Simulation summary

MoWN2 (space group P-6m2), 1 + 1 superlattice by MGGAC -> calculated bandgap energy 0.00 eV
Fe6SiGe (space group No. 115), SL with (m, n) = (2, 2) by r²SCAN -> volume per atom 12.0 A^3/atom
Ni6PdCoGe4 (space group No. 99), SL with (m, n) = (1, 1) by rSCAN -> density of states within about 0.4 eV of the Fermi energy 0.441 states/eV per atom
ZnCN2 (zinc cyanamide) (space group No. 166) by BEEF-vdW -> electron effective mass m* 0.63 m_0
USTe (space group No. 129) by r²SCAN -> density of states within about 0.4 eV of the Fermi energy 1.013 states/eV per atom, spin polarization P close to the Fermi level 93.12 %, largest local magnetic moment (spin contribution) 2.176 μB
CoNbTaTi (space group No. 216) by MVS -> density of states within about 0.4 eV of the Fermi energy 0.991 states/eV per atom
CsRbMgCdSb2 (space group Pmm2), 1 + 1 superlattice by r²SCAN -> mean separation ⟨d⟩ between cadmium and its 4 closest neighbors 2.961 Å
Mo2NbZrGe2 (space group No. 31) by HISS -> calculated bandgap energy 0.00 eV
NaPoSe2 (space group No. 141) by HSE06 -> calculated bandgap energy 0.00 eV
Pb3SnSe2S2 (space group Pmm2), 1 + 1 superlattice by mBJ (remark: doubtful) -> electron effective mass m* 0.27 m_0
Te2As2S, nanosheet, parallel bilayer, Te-on-Te stacking by r2SCAN+D3(BJ) -> adhesion energy between the two layers 0.231 J m⁻²
Zn2GdSiGe (space group No. 123), SL with (m, n) = (1, 1) by BEEF-vdW -> calculated bandgap energy 0.00 eV
PNBrCl (space group No. 8), SL with (m, n) = (2, 2) by rev-vdW-DF2 -> formation energy per atom -0.57 eV atom⁻¹
NiMn3 (space group No. 187) by GGA-PBEsol -> volume per atom 10.3 A^3/atom
LiEuTeF (space group No. 129) by PBEsol0 -> calculated bandgap energy 3.11 eV
HfScN2 (space group No. 123) by GGA-PBEsol -> formation energy per atom -2.12 eV atom⁻¹
PbSn2GaIr4 (space group No. 187), SL with (m, n) = (2, 2) by GGA-PBEsol -> density of states within about 0.4 eV of the Fermi energy 0.494 states/eV per atom
In2Zn2Ca2Ba (space group No. 166) by rev-vdW-DF2 -> density of states within about 0.4 eV of the Fermi energy 0.527 states/eV per atom
AlGaNi2Fe2Ti2 (space group No. 115) by SevenNet-0 (machine-learned potential) -> formation energy per atom -0.57 eV atom⁻¹
SnZnTe2 (space group No. 166), SL with (m, n) = (2, 2) by r²SCAN -> density of states within about 0.4 eV of the Fermi energy 0.204 states/eV per atom
CuPN2 (space group No. 122) by HSE06 -> electron effective mass m* 0.38 m_0
MgCdTe2 (space group P4/mmm), 1 + 1 superlattice by r²SCAN -> reflectance R at λ = 589 nm 33.71 %, optical constant n at 589 nm 3.734, extinction coefficient at 589 nm 0.350, optical constant n at 193 nm 1.655
Ga2Ni4FeMn (space group No. 123) by HSEsol -> calculated bandgap energy 0.00 eV
Al2Ti3Hf3 (space group No. 11), SL with (m, n) = (2, 2) by MACE-MPA-0 (machine-learned potential) -> bulk modulus B 122 GPa
RuCoFeCr (space group No. 25), SL with (m, n) = (2, 2) by GGA-PBEsol (remark: doubtful) -> formation energy per atom 0.06 eV atom⁻¹
PtTiGeSi (space group No. 6) by r²SCAN -> density of states within about 0.4 eV of the Fermi energy 0.516 states/eV per atom
wolframite-type magnesium molybdate by SCAN+rVV10 -> electron effective mass m* 1.81 m_0
LaSc3As2P2 (space group Cmmm), 1 + 1 superlattice by GGA-PBEsol -> volume per atom 21.1 A^3/atom
CoNbGe (space group No. 62) by r²SCAN -> lattice constant a 6.312 Å, lattice parameter b 3.727 Å, c-axis lattice parameter 7.099 Å, D_calc 8.928 g/cm3, avg. NN distance r_NN 2.440 Å, mean separation ⟨d⟩ between germanium and its 9 closest neighbors 2.531 Å
AuEuAs (space group No. 194) by GGA-PBEsol -> density of states within about 0.4 eV of the Fermi energy 2.220 states/eV per atom, spin polarization P close to the Fermi level 94.55 %, largest local magnetic moment (spin contribution) 6.569 μB
SnNiSb2 (space group No. 156) by HSE06 (remark: doubtful: it includes the strain energy of another functional's geometry) -> formation energy per atom 0.10 eV atom⁻¹
InB2 (space group No. 191) by HSE06 -> density of states within about 0.4 eV of the Fermi energy 0.177 states/eV per atom, Voigt–Reuss–Hill shear modulus 58.07 GPa, Hill-averaged Young's modulus 152.7 GPa, C11 373.4 GPa, C12 99.94 GPa, C13 45.70 GPa